First-principles data

r2SCAN run on BaCa3Ge2 (Pmc21) finished: shortest Ca–Ge distance = 2.97 angstrom, shortest Ba–Ge distance = 3.33 angstrom